Calculated properties

| Formula | Space group | System | Method | Result | experiment |
|---|---|---|---|---|---|
| SnGe5S2Te4 | Cm | -2% uniaxial strain along [100] | DFT (r2SCAN) | cell length a 18.57 Å; b-axis lattice constant 4.084 Å; c 8.819 Å | - |
| hexagonal GaTe | P63/mmc | +2.4% uniaxial strain along [1-100] | r2SCAN+D3(BJ) | cell length a 4.137 Å; c 16.92 Å; mass density 5.304 g/cm3; average nearest-neighbor distance 2.548 Å; min. Te–1NN distance 2.669 Å; maximum distance from Te to its first-shell neighbors 2.688 Å | unstrained GaTe (GaS type, P63/mmc): a = 4.06, c = 16.96 Å; unstrained GaTe (monoclinic, C2/m): density 5.44 g/cm³ |
| As4 Se3 | R3̄m | at 1.5 GPa | r2SCAN+D3(BJ) | cell length a 3.742 Å; c 37.88 Å; mass density 5.819 g/cm3; average nearest-neighbor distance 2.603 Å; min. Se–1NN distance 2.603 Å; maximum distance from Se to its first-shell neighbors 2.767 Å | - |
| Cs₂AgBiBr₆ double perovskite | - | at 4 GPa | DFT (r2SCAN) | cell length a 10.91 Å; mass density 5.433 g/cm3; average nearest-neighbor distance 2.923 Å; min. Ag–1NN distance 2.677 Å; maximum distance from Ag to its first-shell neighbors 2.677 Å; ΔV/V -10.94 % | Cs2AgBiBr6 (Fm-3m) at ambient pressure: a = 11.271 Å |
| InGaS2 | R3m | -0.5% uniaxial strain along [0001] | r2SCAN+D3(BJ) | cell length a 3.721 Å; c 47.58 Å; mass density 4.342 g/cm3; average nearest-neighbor distance 2.428 Å; min. Ga–1NN distance 2.369 Å; maximum distance from Ga to its first-shell neighbors 2.438 Å | - |
| Ru1 V5 | Cmmm | +0.75% biaxial strain in the (100) plane | DFT (r2SCAN) | cell length a 4.190 Å; b-axis lattice constant 9.012 Å; c 4.198 Å; mass density 7.453 g/cm3; average nearest-neighbor distance 2.563 Å; min. V–1NN distance 2.562 Å | - |
| Si2 Sn1 | I4₁/amd | +0.8% biaxial strain in the (110) plane | DFT (r2SCAN) | cell length a 4.103 Å; c 17.69 Å; mass density 3.900 g/cm3; average nearest-neighbor distance 2.473 Å; min. Si–1NN distance 2.418 Å; maximum distance from Si to its first-shell neighbors 2.585 Å | - |
| In1 Sn1 | P2₁/m | - | DFT-PBEsol | cell length a 3.479 Å; b-axis lattice constant 4.452 Å; c 6.742 Å; mass density 7.436 g/cm3; average nearest-neighbor distance 3.236 Å; conventional-cell β 92.71 ° | - |